amorphous InGaZnO4 of low density (5.24 g/cm³), H atom (neighbours Zn at 1.79 Å (which has 3 O), In at 1.94 Å (5 O); nearest O at 2.73 and 2.86 Å) at an O vacancy holding one H (charge +1; as H on metal; the missing O was bonded to 1 In, 1 Ga and 1 Zn; nearest metals Zn at 1.8 Å, In at 2.0 Å, Ga at 2.8 Å, Zn at 3.0 Å and Zn at 3.3 Å) by LAK on r²SCAN geometries (remark: such values missed their lab check, which had only other elements; a learned potential made the glass; the structure isn't a minimum in HSE06) => ²H quadrupolar coupling constant (C_Q) 0.057 MHz, η$_Q$ 0.11
amorphous In-Ga-Zn-O (In:Ga:Zn = 1:1:4), H atom (neighbours Ga at 1.69 Å (which has 3 O), Zn at 1.75 Å (3 O); nearest O at 2.77 and 2.88 Å) at an O vacancy holding two H (charge +2; as one H on metal and a hydroxyl; the missing O was bonded to 1 Ga and 2 Zn; nearest metals Ga at 1.8 Å, Zn at 1.9 Å, Zn at 2.9 Å, Ga at 3.3 Å and Zn at 3.4 Å) by LAK on r²SCAN geometries (remark: such values missed their lab check, which had only other elements; a learned potential made the glass) => ²H quadrupolar coupling constant (C_Q) 0.062 MHz, η$_Q$ 0.37
a-In-Zn-O (cation ratio In:Zn = 1:3), H atom (neighbours Zn at 1.64 Å (which has 3 O), Zn at 1.75 Å (3 O); nearest O at 2.64 and 2.97 Å) at an O vacancy holding one H (charge +1; as H on metal; the missing O was bonded to 4 Zn; nearest metals Zn at 1.7 Å, Zn at 2.0 Å, Zn at 2.4 Å, Zn at 2.6 Å and Zn at 3.4 Å) by LAK on r²SCAN geometries (remark: such values missed their lab check, which had only other elements; a learned potential made the glass; includes a lasting rearrangement of the glass) => ²H quadrupolar coupling constant (C_Q) 0.048 MHz, η$_Q$ 0.70
amorphous In-Ga-Zn-O (In:Ga:Zn = 5:1:6), H atom (neighbours In at 1.85 Å (which has 4 O), In at 2.13 Å (5 O); nearest O at 2.52 and 2.56 Å) at an O vacancy holding two H (charge 0; as two H on metals; the missing O was bonded to 1 In, 1 Ga and 1 Zn; nearest metals Zn at 1.9 Å, Ga at 1.9 Å, In at 2.3 Å, Zn at 3.4 Å and Zn at 3.5 Å) by r2SCAN (remark: such values missed their lab check, which had only other elements; a learned potential made the glass) => ²H quadrupolar coupling constant (C_Q) 0.053 MHz, η$_Q$ 0.16
amorphous In-Ga-Zn-O (In:Ga:Zn = 1:2:1), H atom (of a hydroxyl; nearest O at 0.973 and 2.09 Å; its O has Zn at 2.03 Å (which has 4 O), In at 2.14 Å (6 O), In at 2.44 Å (6 O)) at interstitial H (charge +1; as a hydroxyl; nearest metals Zn at 2.4 Å, In at 2.6 Å, In at 2.6 Å, Ga at 2.9 Å and Ga at 3.0 Å) by r2SCAN (remark: such values missed their lab check, which had only other elements; a learned potential made the glass) => ²H quadrupolar coupling constant (C_Q) 0.274 MHz, η$_Q$ 0.07
amorphous In-Ga-Zn-O (In:Ga:Zn = 4:2:3), H atom (neighbours Ga at 1.64 Å (which has 3 O), In at 1.92 Å (5 O); nearest O at 2.66 and 2.77 Å) at an O vacancy holding one H (charge +1; as H on metal; the missing O was bonded to 2 In and 1 Ga; nearest metals Ga at 1.6 Å, In at 2.1 Å, In at 2.9 Å, In at 3.1 Å and Ga at 3.2 Å) by LAK on r²SCAN geometries (remark: such values missed their lab check, which had only other elements; a learned potential made the glass) => ²H quadrupolar coupling constant (C_Q) 0.079 MHz, η$_Q$ 0.21
In$_2$O$_3$ in the amorphous phase, H atom (of a hydroxyl; nearest O at 0.990 and 1.82 Å; its O has In at 2.20 Å (which has 5 O), In at 2.24 Å (6 O), In at 2.35 Å (6 O)) at interstitial H (charge -1; as a hydroxyl; nearest metals In at 2.6 Å, In at 2.7 Å, In at 2.8 Å, In at 2.9 Å and In at 3.0 Å) by HSE06 on r²SCAN geometries (remark: such values missed their lab check, which had only other elements; a learned potential made the glass; metals trap two of the electrons, and in HSE06 such forms are almost never as stable as charge +1; includes a lasting rearrangement of the glass) => ²H quadrupolar coupling constant (C_Q) 0.221 MHz, η$_Q$ 0.05
amorphous In-Ga-Zn-O (In:Ga:Zn = 2:1:1), H atom (neighbours In at 1.97 Å (which has 5 O), In at 2.11 Å (5 O), Zn at 2.16 Å (4 O); nearest O at 2.61 and 2.65 Å) at an O vacancy holding one H (charge +1; as H on metal; the missing O was bonded to 2 In, 1 Ga and 1 Zn; nearest metals In at 2.1 Å, Zn at 2.2 Å, In at 2.2 Å, Ga at 2.5 Å and Zn at 3.0 Å) by HSE06 on r²SCAN geometries (remark: such values missed their lab check, which had only other elements; a learned potential made the glass) => ²H quadrupolar coupling constant (C_Q) 0.023 MHz, η$_Q$ 0.70
amorphous In-Ga-Zn oxide (In:Ga:Zn = 1:1:2), H atom (of a hydroxyl; nearest O at 0.995 and 1.64 Å; its O has Zn at 2.06 Å (which has 5 O), Zn at 2.12 Å (5 O), In at 2.20 Å (5 O)) at interstitial H (charge -1; as a hydroxyl; nearest metals In at 2.5 Å, In at 2.6 Å, Zn at 2.6 Å, Zn at 2.8 Å and In at 2.9 Å) by LAK on r²SCAN geometries (remark: such values missed their lab check, which had only other elements; a learned potential made the glass; metals trap two of the electrons, and in HSE06 such forms are almost never as stable as charge +1) => ²H quadrupolar coupling constant (C_Q) 0.197 MHz, η$_Q$ 0.06
amorphous In-Ga-Zn oxide (In:Ga:Zn = 5:1:3), H atom (neighbours In at 1.78 Å (which has 5 O), Zn at 1.86 Å (4 O); nearest O at 2.48 and 2.55 Å) at interstitial H (charge -1; as H on metal; nearest metals In at 1.8 Å, Zn at 1.9 Å, In at 2.7 Å, Zn at 2.8 Å and Zn at 3.6 Å) by LAK on r²SCAN geometries (remark: such values missed their lab check, which had only other elements; a learned potential made the glass; usually not the lowest form at this charge) => ²H quadrupolar coupling constant (C_Q) 0.049 MHz, η$_Q$ 0.56
amorphous In-Ga-Zn-O (In:Ga:Zn = 3:1:2), H atom (neighbours In at 1.80 Å (which has 3 O), In at 2.10 Å (5 O); nearest O at 2.67 and 2.69 Å) at an O vacancy holding two H (charge 0; as two H on metals; the missing O was bonded to 2 In and 1 Ga; nearest metals In at 1.8 Å, Ga at 2.1 Å, In at 2.4 Å, Ga at 3.1 Å and Zn at 3.4 Å) by HSE06 on r²SCAN geometries (remark: such values missed their lab check, which had only other elements; a learned potential made the glass; includes a lasting rearrangement of the glass) => ²H quadrupolar coupling constant (C_Q) 0.060 MHz, η$_Q$ 0.19
amorphous In-Ga-Zn oxide (In:Ga:Zn = 4:1:1), H atom (neighbours In at 2.05 Å (which has 5 O), In at 2.14 Å (5 O), In at 2.22 Å (5 O); nearest O at 2.65 and 2.65 Å) at an O vacancy holding two H (charge +2; as one H on metal and a hydroxyl; the missing O was bonded to 3 In and 1 Ga; nearest metals In at 2.2 Å, In at 2.2 Å, In at 2.3 Å, Ga at 2.4 Å and In at 3.1 Å) by r2SCAN (remark: such values missed their lab check, which had only other elements; a learned potential made the glass) => ²H quadrupolar coupling constant (C_Q) 0.023 MHz, η$_Q$ 0.76